Ga6P3As2Sb (Pmm2, #25) was studied in DSH, where its calculated largest gap near EF equals 1.456 eV and its calculated occupied-unoccupied gap equals 1.456 eV.
Ge_{Sb} in Th3P4-type U3Sb4 (3.12% Ge substitution) was studied in DFT-PBEsol, where its a equals 8.933 Å, its average distance from the impurity site to the 9 nearest atoms equals 3.111 Å and its relative variation of the volume per atom equals -0.674 %.
Within HSE03, the CuInSTe (010) surface (Cc, #9) (4.1-Å-thick slab) is found to have an E_vac − E_VBM of 5.55 eV.
Within DFT-r2SCAN, the VRh2Ga (110) surface (P4/mmm, #123) (5.9-Å-thick slab) is found to have a calculated energy gap of 0.00 eV.
Si4C3Ge (Pmn21, #31) was studied in DFT-HSE06, where its density of states within about 0.4 eV of the Fermi energy equals 0.098 states/eV per atom.
Within DFT-HSE06, a neutral Ni vacancy in NiAgIn4 (P4/mmm) (24-atom cell, from the pure elements) (remark: doubtful: it includes the strain energy of another functional's geometry) is found to have a defect formation energy of 0.91 eV.
The (111) surface of Cs2WBr6 (Fm-3m) (12.2 Å film) was studied in HSE03 (remark: doubtful: it includes the strain energy of another functional's geometry), where its surface energy per unit area equals 0.04 J/m^2.
Within vdW-DF3-opt2, Ca5SbP2 (I4/mcm, #140) is found to have a density of states within about 0.4 eV of the Fermi energy of 0.287 states/eV per atom.